Simulation summary

dehydrated amorphous SiO2 with strained, exposed Si sites and 1.4 free OH/nm², Si atom (in Cl5Si2; bonded to 2 Cl and Si, and to O of the surface) of reacted Si2Cl6 (split into Cl5Si2 (on O) and Cl (on Si)), 0.69 nm⁻² coverage by r2SCAN ΔSCF on r2SCAN+rVV10 geometries (remark: not checked against measurements; one small patch, and a learned potential made the glass; the surface is metastable, as it has a lower form; other products may be lower) -> Si 2p3/2 core-level shift with respect to Si bound to 3 Cl and another Si in gaseous Si2Cl6 -0.63 eV, initial-state Si 2p3/2 binding energy shift with respect to Si bound to 3 Cl and another Si in gaseous Si2Cl6 -0.09 eV, ΔBE_final-state(Si 2p3/2) vs. Si bonded to 3 Cl and Si in Si2Cl6(g) -0.54 eV
Si(100)-(2×1), with one H on each dimer atom, Si atom (in C3H9Si; bonded to 3 C, and to Si of the surface) of the adsorbed product of the step Si-H* + SiMe3(NMe2) → Si-SiMe3* + HNMe2, coverage 0.85 per nm² by PBEsol ΔSCF on r2SCAN+rVV10 geometries (remark: not checked against measurements; the product may have lower forms) -> Si 2p3/2 XPS chemical shift vs. Si bonded to N and 3 C in gas-phase DMATMS -1.33 eV